First-principles data

| compound | symmetry | method | result |
|---|---|---|---|
| CaF₆Pb₂ | Immm | DFT-PBEsol | hole mass (harmonic mean over directions) 3.018 m_e; shear modulus (Hill average) 25.74 GPa; Young's modulus (Hill average) 69.56 GPa; Poisson's ratio (Hill average) 0.351; longitudinal speed of sound in a polycrystal 4.111 km/s |
| ClInS | P2₁/m | DD-RSH-CAM | theoretical band gap 4.4 eV |